DFT results

When Ag_Pt (site 1 of 4) in Pt₂Cu [P3m1] (1 in 24) is calculated with hybrid DFT (HSE06), the density of states within about 0.4 eV of the Fermi level is 0.499 states/eV per atom.
When Sr_Ba (next to 2 Pt and 1 S) in Ba₈Pt₃S [R3̄m] (12.5% Sr) is calculated with DFT (LDA), the density of states within about 0.4 eV of the Fermi level is 0.712 states/eV per atom.
When Si_C (site 2 of 2) in Hf₅Ga₂C₃ [C2/m] (1 in 9) is calculated with optPBE-vdW, the density of states within about 0.4 eV of the Fermi level is 0.304 states/eV per atom.
When S_O (next to 6 Mg) in Mg₆MnFeO₈ [P4/mmm] (1 in 16) is calculated with DFT (PBEsol), the density of states within about 0.4 eV of the Fermi level is 0.217 states/eV per atom, the spin polarisation near the Fermi level is 93.22 %, the net spin moment of the cell is 2 μB and the largest spin moment on one atom is 4.145 μB.
We ran DFT (r2SCAN) on As substituting for P in Pd2SnP [Pnma] (1 in 8) and found that its density of states within about 0.4 eV of the Fermi level is 0.288 states/eV per atom.
When neutral Fe_Si in Nb₅Fe₄Si₄ [I4/m] (26-atom cell) is calculated with DFT (PBEsol), the density of states within about 0.4 eV of the Fermi level is 0.756 states/eV per atom, the spin polarisation near the Fermi level is -2.38 %, the net spin moment of the cell is 1.06 μB and the largest spin moment on one atom is 0.517 μB.
When TiNb₂TaCo₄Si₄ [Pmm2] is calculated with DFT (PBEsol), the density of states within about 0.4 eV of the Fermi level is 0.892 states/eV per atom.
We ran HSE12s on Ti_Mn in CrMn₂Si [Fm3̄m] (1 in 16) and found that its density of states within about 0.4 eV of the Fermi level is 0.276 states/eV per atom.
When a neutral B interstitial in Zr7TiN8 [P4/mmm] (32-atom cell) is calculated with SG4, the density of states within about 0.4 eV of the Fermi level is 0.309 states/eV per atom.
We ran rVV10 on Mn substituting for Co (site 3 of 3) in Co5CuAl6 [Cmmm] (20% Mn) and found that its density of states within about 0.4 eV of the Fermi level is 0.583 states/eV per atom, its spin polarisation near the Fermi level is 6.47 %, its net spin moment of the cell is 0.501 μB and its largest spin moment on one atom is 0.332 μB.
When La₂PuB₆C₃ [R3̄m] is calculated with SOGGA (remark: not the ground state), the density of states within about 0.4 eV of the Fermi level is 0.637 states/eV per atom, the spin polarisation near the Fermi level is 58.82 %, the largest spin moment on one atom is 4.801 μB and the energy of mixing from PuB2C and LaB2C in the R-3m structure is 68.33 meV/atom.
When Se_C (site 4 of 5) in Nb₄W₂C₅ [C2] (1 in 15) is calculated with HISS, the density of states within about 0.4 eV of the Fermi level is 0.308 states/eV per atom.
When N_O in tetragonal nickel rhodite (1 in 16) is calculated with hybrid DFT (HSE06), the density of states within about 0.4 eV of the Fermi level is 0.023 states/eV per atom, the spin polarisation near the Fermi level is -49.65 %, the net spin moment of the cell is 9 μB and the largest spin moment on one atom is 1.792 μB.
When neutral Sr_Ca in Sr₂CaCu₂ [P4/mbm] (30-atom cell) is calculated with DFT (r2SCAN), the density of states within about 0.4 eV of the Fermi level is 0.626 states/eV per atom.
When vanadium incorporated on the tantalum sublattice in A15 Ta₃Au (1 in 24) is calculated with r2SCAN+rVV10, the density of states within about 0.4 eV of the Fermi level is 1.016 states/eV per atom, the spin polarisation near the Fermi level is 5.01 %, the net spin moment of the cell is 4.712 μB and the largest spin moment on one atom is 1.418 μB.
We ran DFT (LDA) on neutral Vac_Ba (site 1 of 2) in NaBa₃Ta₂O₉ [P3̄m1] (30-atom cell) (remark: doubtful: a reported test of magnetic order or of stability may not show what is said of it) and found that its density of states within about 0.4 eV of the Fermi level is 0.560 states/eV per atom.
We ran hybrid DFT (HSE06) on Hf₂InN [P6₃/mmc] and found that its density of states within about 0.4 eV of the Fermi level is 0.286 states/eV per atom.
We ran hybrid DFT (HSE06) on CrAl₇ [Fm3̄m] and found that its density of states within about 0.4 eV of the Fermi level is 0.319 states/eV per atom, its spin polarisation near the Fermi level is 3.53 % and its largest spin moment on one atom is 3.728 μB.
We ran optB88-vdW on neutral Vac_Rh in RhCo₂Al₄ [R3̄m] (28-atom cell) and found that its density of states within about 0.4 eV of the Fermi level is 0.611 states/eV per atom.
We ran hybrid DFT (HSE06) on neutral Vac_Mg (14-fold site) in CaMg₈Al₄ [C2/m] (26-atom cell) and found that its density of states within about 0.4 eV of the Fermi level is 0.352 states/eV per atom.
We ran MVS on trimanganese carbide (Mn₃C) [Pnma] and found that its density of states within about 0.4 eV of the Fermi level is 1.098 states/eV per atom.
When Ta2PdS6 [C2/m] is calculated with DFT (LDA), the density of states within about 0.4 eV of the Fermi level is 0.138 states/eV per atom.
We ran rev-vdW-DF2 on Sb_Si in Sc₅Si₂Bi [Fmmm] (1 in 8) and found that its density of states within about 0.4 eV of the Fermi level is 1.155 states/eV per atom.
We ran SCAN on Rh_In in damiaoite (PtIn₂) (1 in 16) (remark: doubtful) and found that its density of states within about 0.4 eV of the Fermi level is 0.346 states/eV per atom.
We ran hybrid DFT (HSE06) on neutral Vac_Sn (site 3 of 4) in Ba₂Ga₃Sn₅ [P4̄m2] (30-atom cell) and found that its density of states within about 0.4 eV of the Fermi level is 0.369 states/eV per atom.
When Ti₂VCN₂ [I4mm] is calculated with vdW-DF2, the density of states within about 0.4 eV of the Fermi level is 0.571 states/eV per atom.
We ran HISS on Fe16InGa [C2/m] and found that its density of states within about 0.4 eV of the Fermi level is 0.272 states/eV per atom, its spin polarisation near the Fermi level is -31.85 % and its largest spin moment on one atom is 3.027 μB.
When ZrIn₂ [I4₁/amd] is calculated with MVS, the density of states within about 0.4 eV of the Fermi level is 0.356 states/eV per atom.
We ran hybrid DFT (HSE06) on a neutral Pt vacancy in W3Ru3Pt2 [Pmmm] (32-atom cell) and found that its density of states within about 0.4 eV of the Fermi level is 0.486 states/eV per atom.
We ran DFT (r2SCAN) on neutral As_Rh in Ca₂Rh₃As [R3̄m] (24-atom cell) and found that its density of states within about 0.4 eV of the Fermi level is 0.456 states/eV per atom.
We ran DFT (PBEsol) on Mo_Co in HfCoSi [Pnma] (1 in 8) and found that its density of states within about 0.4 eV of the Fermi level is 0.679 states/eV per atom.
We ran hybrid DFT (HSE06) on Ni substituting for Ru in Ta2RuCo5 [Cmmm] (1 in 4) and found that its density of states within about 0.4 eV of the Fermi level is 0.328 states/eV per atom.